Mg3CoF8 (space group Cmmm) was studied in DFT (PBEsol), where its largest spin moment on one atom equals 2.684 μB.